Simulation summary

r2SCAN run on Li3 O8 Rh3 (R-3m) (remark: the magnetic order is undecided) finished: largest atom-resolved magnetic moment = 0.63 Bohr magnetons, magnetisation μ0M = 0.00 T, spin polarization ratio at the Fermi energy (absolute value) = 0.0 %, energy of the lowest non-ferromagnetic order relative to the ferromagnetic state = -3 meV per magnetic atom
r2SCAN run on Ag1 Li1 O3 Pb1 (C2/m) finished: E_f = -1.0 eV atom⁻¹
r2SCAN run on Cs1 H1 (I4/m) finished: net magnetization = 0.0 μB per atom
PBE run on B4 K1 Pd4 (I4/m) finished: net magnetization = 0.0 μB per atom
HSE06 run on N3 Nb1 Ti1 (Cmcm) finished: computed VBM–CBM gap = 0.0 eV
r2SCAN run on Na2 O12 P4 Pb1 (I4/mcm) finished: crystallographic density Dx = 3.74 g/cm³, energy relative to competing phases = 16 meV/atom, atomisation energy per atom = 5.06 eV atom⁻¹
r2SCAN run on B1 Co1 O3 (R-3c) finished: bulk modulus K = 243 GPa
DD-r²SCANH with spin-orbit coupling run on Bi2O3 (P-421c) finished: energy by which the lowest direct gap exceeds the band gap with the DD-r2SCANH functional = 0.00 eV
r²SCAN+rVV10 run on K2HgBr4 (Pbam) finished: E_f = -1.4 eV atom⁻¹ [lab value: K2HgBr4 (phase not stated): formation enthalpy -963.6 kJ/mol]
PBEsol run on Al4 Fe5 Mn1 (P4/m) finished: crystallographic density Dx = 6.55 g/cm³, D(EF) = 1.11 per eV per atom
r2SCAN run on Cr2 K1 O6 Sb1 (P6_3/m) finished: largest atom-resolved magnetic moment = 2.42 Bohr magnetons, magnetisation μ0M = 0.00 T, energy of the lowest non-ferromagnetic order relative to the ferromagnetic state = -0.6 meV per magnetic atom
r2SCAN run on Gd1 Ru2 W1 (Fm-3m) finished: modulus of elasticity in shear = 36 GPa, elastic modulus = 103 GPa
r2SCAN run on Li1 Na2 Sn1 (R-3m) finished: crystallographic density Dx = 2.80 g/cm³, energy relative to competing phases = 111 meV/atom, atomisation energy per atom = 1.93 eV atom⁻¹, D(EF) = 0.41 per eV per atom
r2SCAN run on KTl2CrCl6 (R-3) finished: net magnetization = 0.3 μB per atom
PBE run on Ge1 Mn1 Sc1 (P-62m) finished: net magnetization = 0.7 μB per atom
r²SCAN+rVV10 run on Cl2 Co1 (P-3m1) finished: net magnetization = 0.0 μB per atom
r²SCAN, with faces that PET-OMat relaxed and DFT didn't run on ZnMoN2 (P63/mmc) finished: E_form (5 nm NP, MLFF-only slab relaxation) = -0.286 eV atom⁻¹
r2SCAN run on C2 Mn1 Sc1 (P4/nmm) finished: computed VBM–CBM gap = 0.0 eV
r2SCAN run on PtIr3S6 (Pc) finished: computed VBM–CBM gap = 0.0 eV
HSE06 run on Ba3 In2 P4 (C2/c) finished: computed VBM–CBM gap = 1.8 eV
r²SCAN+D4 run on CH3O2N3S (P-1) finished: E_f = -0.2 eV atom⁻¹
HSE06 run on Be1 F2 (I-42d) finished: computed VBM–CBM gap = 10.7 eV
r2SCAN run on Ba3 Cd1 O12 Zr4 (R3) finished: E_f = -3.3 eV atom⁻¹
PBE run on Pr1 Sn3 (Pm-3m) finished: E_f = -0.5 eV atom⁻¹ [lab value: formation enthalpy -55.94 kcal/mol (AuCu3 type, 298 K, DTA)]
PBE run on Hf1 Nb2 O7 (P6_3/mmc) finished: computed smallest direct gap = 3.68 eV
r2SCAN run on LiIr2B (P63/mmc) finished: E_f = -0.2 eV atom⁻¹
r2SCAN run on C1 F2 Mn1 O3 Ra1 (P6_3/m) finished: crystallographic density Dx = 5.81 g/cm³, energy relative to competing phases = -16 meV/atom, atomisation energy per atom = 5.46 eV atom⁻¹
PBE run on As1 Ni1 Sc4 (I422) finished: crystallographic density Dx = 4.35 g/cm³, energy relative to competing phases = 90 meV/atom, atomisation energy per atom = 4.63 eV atom⁻¹, D(EF) = 1.49 per eV per atom
HSE06 run on SrCa2H4Te (P3m1) finished: computed VBM–CBM gap = 1.2 eV
r²SCAN+rVV10 run on C2 K2 Pd1 (P-3m1) finished: E_f = 0.0 eV atom⁻¹
r²SCAN+rVV10 run on Na2CuNiCl6 (P21/c) finished: maximum altermagnetic spin splitting = 0.32 eV, average altermagnetic spin splitting = 0.034 eV, energy gain of the most stable altermagnetic configuration over the lowest non-altermagnetic one = 10.3 meV per magnetic atom
PBE run on Au2 In2 Mg3 (I4/mmm) finished: net magnetization = 0.0 μB per atom